DFT results

When breakdown of IrH(PF3)4* into IrH(PF3)3* and PF3* on an Ir(111) surface carrying a preadsorbed O layer of 5.0 atoms per nm² (surface cell area 1.61 nm²) is calculated with rev-vdW-DF2 (remark: the saddle is mainly another motion than the bond's breaking), the Ir-P distance in the transition state (breaking bond) is 2.51 Å, the magnitude of the transition state's imaginary frequency (rigid slab) is 65 cm-1, the net Bader charge on the adsorbate in the transition state is 0.10 e and the zero-point correction to the forward barrier is -0.03 eV.